PBEsol gives Cs₂AuCuO₂ (space group C2/m, #12) a mean distance from the Au site to its 2 nearest neighbours of 2.023 Å.
PBEsol predicts that AuCrO2 (space group C2/m) has a mean distance from the Au site to its 2 nearest neighbours of 2.096 Å.